Ca2Cu3Ge [P63/mmc], neutral missing Ge atom, 36-atom cell, from the pure elements by PET-OMat-S (machine-learned potential) => defect formation enthalpy ΔHf 2.09 eV
CsAg3Se2 [C2/m], neutral missing Ag atom (next to 7 Ag and 3 Se), 36-atom cell, from the pure elements by r2SCAN+D3(BJ)+SOC (remark: doubtful: it includes the strain energy of another functional's geometry) => defect formation enthalpy ΔHf 0.78 eV
SrAuSi [P3m1], neutral Si vacancy, 54-atom cell, from the pure elements by PET-OMat-S (machine-learned potential) => defect formation enthalpy ΔHf 0.90 eV
AgInZrTe3 [P21/m], (0 1 0) surface, 6.1 Å film by mBEEF (remark: doubtful: it includes the strain energy of another functional's geometry) => surface energy 0.31 J m-2